{"compound": "Ti2Ni2SiGe", "space_group": "Pmn21", "method": "RPBE", "remark": "doubtful: it includes the strain energy of another functional's geometry", "ΔE_mix vs. Pnma TiNiGe and Pnma TiNiSi [meV/atom]": 0.408}